Calculations on a chemically disordered alloy of AgGa₀.₅In₀.₅O₂ (R3̄m) with DFT-HSE06 yield a calculated band gap with spin-orbit coupling of 1.75 eV, a least direct gap at the points calculated of 2.87 eV and a calculated gap bowing of 0.27 eV.